Simulation summary

Ru₃Cu₃Al₂ (No. 166) by MACE-MPA-0 (machine-learned potential) => C11 268.4 GPa, C12 171.8 GPa, C13 103.7 GPa, C33 326.1 GPa, C44 22.78 GPa
La₂ZnTi₃O₁₀ (No. 119), -0.5% biaxial strain in the (001) plane by SevenNet-l3i5 (machine-learned potential) => energy relative to the unstrained structure 0.427 meV atom⁻¹, half-trace of the in-plane stress tensor (compression negative) -1.080 GPa
MnFe₂Ni₃ (No. 12), -1.5% biaxial strain in the (100) plane, other dimensions held by BLYP => magnetic moment per atom 1.47 μB/atom
Ta2O5 (Cmmm), +4.5% biaxial strain in the (001) plane by r²SCAN+rVV10 => calculated band gap 2.45 eV; vs experiment: Ta2O5 (phase not stated): band gap = 4.0 eV (n-type)
Fe₃RhCo₂ (No. 51) by GGA-PBE => largest Co–ligand distance in the first coordination shell 2.943 Å
Y₄N₃F₃ (No. 5) by PET-MAD-S 1.6 (machine-learned potential) (remark: without LO-TO splitting) => highest optical phonon frequency at Γ 604 cm-1
MgMnSe₂ (No. 164) by GGA-PBE (remark: not the ground state) => harmonic mean of the directional hole effective masses 0.383 m₀, largest on-site spin moment 4.320 μ_B
Y₂SSe₂ (No. 187) by MACE-MPA-0 (machine-learned potential) => incompressibility 47 GPa
BiSbSe₂Te, two-dimensional (2D) nanosheet, +2% biaxial strain in its plane by r²SCAN => mean NN distance 2.925 Å, thickness d from the bottommost to the topmost atom 7.060 Å, shortest Sb nearest-neighbour distance 2.840 Å, largest Sb–ligand distance in the first coordination shell 3.184 Å
Sn₂PNCl₂, two-dimensional (2D) nanosheet by r²SCAN+SOC => calculated minimum vertical band gap 0.963 eV
ZnCdCu₂F₈ (No. 67) by r²SCAN => largest on-site spin moment 0.769 μ_B
Al₃PAs₂ (No. 119), +2.25% uniaxial strain along [100], other dimensions held by LDA => lowest zone-center optical phonon frequency (negative if imaginary) 92.00 cm-1, mean high-frequency relative permittivity 9.221, static refractive index n(0) averaged over directions 3.037